[DFT-r2SCAN] non-crystalline InGaZnO4, Ga atom (bonded to 4 O; 3.63 Å from the defect) at an O vacancy (charge 0; the missing O was bonded to 1 In and 3 Zn; nearest metals Zn at 1.6 Å, In at 1.7 Å, Zn at 1.8 Å, Zn at 2.8 Å and Zn at 3.3 Å) (remark: not checked against measurements; a learned potential made the glass; includes a lasting rearrangement of the glass; with the core hole its sign may differ): Ga 1s binding energy shift without final-state effects, relative to the Ga average in the defect-free film = -0.34 eV, Ga 1s binding energy shift in the initial-state approximation, relative to the same atom without the defect = -0.11 eV